DFT results

cubic tin tungstate; a fit to the RPA's screening (on r²SCAN's bands); inverse range of the screening: 1.28 Å⁻¹
sphalerite zinc selenide; a fit to the RPA's screening (on r²SCAN's bands); inverse range of the screening: 1.23 Å⁻¹
tetragonal Zn2GeS4 (I-4); a fit to the RPA's screening (on r²SCAN's bands); inverse range of the screening: 1.28 Å⁻¹
tetragonal AgAl3As2Te2 (P-4m2); a fit to the RPA's screening (on r²SCAN's bands); inverse range of the screening: 1.17 Å⁻¹
LaBO3 (Pnma); a fit to the RPA's screening (on r²SCAN's bands); inverse range of the screening: 1.44 Å⁻¹
orthorhombic In2AlP3 (Imm2); a fit to the RPA's screening (on r²SCAN's bands); inverse range of the screening: 1.20 Å⁻¹
WS2 (P63/mmc); a fit to the RPA's screening (on r²SCAN's bands); inverse range of the screening: 1.42 Å⁻¹
orthorhombic Cu2SiS3 (Cmc2_1); a fit to the RPA's screening (on r²SCAN's bands); inverse range of the screening: 1.31 Å⁻¹
monoclinic Cu2SiSe3 (Cc); a fit to the RPA's screening (on r²SCAN's bands); inverse range of the screening: 1.25 Å⁻¹
Ca3SiO5 (P63mc); a fit to the RPA's screening (on r²SCAN's bands); inverse range of the screening: 1.41 Å⁻¹
monoclinic InGa2As3 (Cc); a fit to the RPA's screening (on r²SCAN's bands); inverse range of the screening: 1.18 Å⁻¹
Si(SO4)2 (C2/c); a fit to the RPA's screening (on r²SCAN's bands); inverse range of the screening: 1.43 Å⁻¹